Formula  Space group  Functional  Result
InTlCu$_2$Se$_4$  I-4  GGA-PBEsol  polycrystalline shear modulus in the Voigt-Reuss-Hill approximation 20.63 GPa; Hill Young's modulus E$_H$ 55.42 GPa; highest phonon frequency at q = 0 for the cell used in the calculation 204.1 cm-1; energy relative to the composition-weighted average of CuInSe$_2$ and CuTlSe$_2$ in their I-42d forms 0.775 meV/atom; VRH Poisson's ratio 0.344; longitudinal acoustic velocity (polycrystalline average) 3.671 km/s
KLi2SbSe2S2  Fmm2  PET-OMat-S (machine-learned potential)  polycrystalline shear modulus in the Voigt-Reuss-Hill approximation 10.61 GPa; Hill Young's modulus E$_H$ 27.25 GPa; highest phonon frequency at q = 0 for the cell used in the calculation 357.1 cm-1; energy relative to the composition-weighted average of KLi$_2$SbSe$_4$ and KLi$_2$SbS$_4$ in their I-42m forms 5.395 meV/atom; VRH Poisson's ratio 0.284; longitudinal acoustic velocity (polycrystalline average) 3.374 km/s